First-principles data

| formula | case | theory | remark | O 1s binding energy shift in the initial-state approximation, relative to the O mean in the pristine film [eV] | change in the atom's initial-state O 1s binding energy on introducing the defect [eV] |
|---|---|---|---|---|---|
| amorphous InGaZnO4 | O atom (bonded to 2 In and 1 Zn; 2.97 Å from the defect) at an O vacancy holding one H (charge +1; as H on metal; the missing O was bonded to 2 In, 1 Ga and 1 Zn; nearest metals In at 2.0 Å, Zn at 2.1 Å, Ga at 2.2 Å, In at 2.8 Å and Zn at 3.2 Å) | r2SCAN meta-GGA | not checked against measurements; a learned potential made the glass; without the cell's charged background, about 0.2 eV higher per unit of positive charge; with the core hole its sign may differ | -0.26 | 0.39 |